Simulation summary

When an iron dopant on a cobalt site in Al<sub>3</sub>Pd<sub>2</sub>Co (P4/mmm) (1 in 4) is calculated with r2SCAN+rVV10 (remark: doubtful), the mean density of states in a window of roughly ±0.4 eV centred on E<sub>F</sub> is 0.343 states/eV per atom, the spin polarisation in the vicinity of the Fermi level is -1.52 %, the total spin moment m<sub>s</sub> of the cell is 0.983 μB and the highest spin magnetic moment among all atomic sites is 1.260 μB.
When a rhenium dopant on a tungsten site (site 1 of 3) in Rh<sub>5</sub>W<sub>3</sub> (Amm2) (1 in 12) is calculated with PBEsol, the mean density of states in a window of roughly ±0.4 eV centred on E<sub>F</sub> is 0.750 states/eV per atom.
When a gallium dopant on a niobium site in 2H-niobium diselenide (1 in 8) is calculated with HSE06, the mean density of states in a window of roughly ±0.4 eV centred on E<sub>F</sub> is 0.344 states/eV per atom.
We ran HSE03 on a neutral missing platinum atom (next to 3 Al, 4 Pt, 3 Sc and 1 Y) in Al<sub>2</sub>Pt<sub>4</sub>ScY (P-6m2) (32-atom cell) and found that its mean density of states in a window of roughly ±0.4 eV centred on E<sub>F</sub> is 0.457 states/eV per atom.
When Al<sub>6</sub>MoNb (C2/m) is calculated with optB88-vdW, the mean density of states in a window of roughly ±0.4 eV centred on E<sub>F</sub> is 0.317 states/eV per atom, the spin polarisation in the vicinity of the Fermi level is 11.13 % and the highest spin magnetic moment among all atomic sites is 0.408 μB.
When a chlorine dopant on a selenium site (site 1 of 3) in La<sub>8</sub>Ge<sub>3</sub>Se<sub>5</sub> (R-3m) (1 in 10) is calculated with HSE06, the mean density of states in a window of roughly ±0.4 eV centred on E<sub>F</sub> is 0.261 states/eV per atom.
We ran r2SCAN on a cobalt dopant on a palladium site (3-fold site) in Pd<sub>4</sub>Sr<sub>2</sub>As<sub>3</sub> (I-4m2) (1 in 20) and found that its mean density of states in a window of roughly ±0.4 eV centred on E<sub>F</sub> is 0.427 states/eV per atom.
We ran PBEsol on a bromine dopant on a sulfur site in La<sub>8</sub>AsTe<sub>4</sub>S<sub>3</sub> (R-3m) (1 in 6) and found that its mean density of states in a window of roughly ±0.4 eV centred on E<sub>F</sub> is 0.519 states/eV per atom.
We ran HISS on neutral antisite zirconium on the copper sublattice in Al<sub>3</sub>Cu<sub>2</sub>PdZr<sub>3</sub> (P31m) (27-atom cell) and found that its mean density of states in a window of roughly ±0.4 eV centred on E<sub>F</sub> is 0.440 states/eV per atom.
We ran LDA on VMoN2 (Pmm2) and found that its mean density of states in a window of roughly ±0.4 eV centred on E<sub>F</sub> is 0.460 states/eV per atom.
When neutral antisite titanium on the molybdenum sublattice in BiMoTi<sub>2</sub> (P4/mmm) (32-atom cell) is calculated with PBEsol, the mean density of states in a window of roughly ±0.4 eV centred on E<sub>F</sub> is 0.785 states/eV per atom.
We ran PBEsol on a magnesium dopant on an indium site (next to 4 Ag and 6 Au) in In<sub>3</sub>Ag<sub>2</sub>Au<sub>3</sub> (C2/m) (1 in 9) and found that its mean density of states in a window of roughly ±0.4 eV centred on E<sub>F</sub> is 0.280 states/eV per atom.
We ran PBEsol on a neutral missing gallium atom in GaBa<sub>2</sub>Si<sub>3</sub> (Fmmm) (24-atom cell) and found that its mean density of states in a window of roughly ±0.4 eV centred on E<sub>F</sub> is 0.457 states/eV per atom.
We ran BEEF-vdW on a rhenium dopant on a manganese site in Ga<sub>2</sub>ZnMn (P4/mmm) (1 in 8) and found that its mean density of states in a window of roughly ±0.4 eV centred on E<sub>F</sub> is 0.377 states/eV per atom, its spin polarisation in the vicinity of the Fermi level is -3.34 %, its total spin moment m<sub>s</sub> of the cell is 2.122 μB and its highest spin magnetic moment among all atomic sites is 3.028 μB.
When Ta5W5Mo2 (C2/m) is calculated with rev-vdW-DF2, the mean density of states in a window of roughly ±0.4 eV centred on E<sub>F</sub> is 0.579 states/eV per atom.
When Mn substituting for Ta (14-fold site) in Ta3W2Mo4 (P-3m1) (1 in 12) is calculated with r2SCAN+SOC, the mean density of states in a window of roughly ±0.4 eV centred on E<sub>F</sub> is 0.458 states/eV per atom.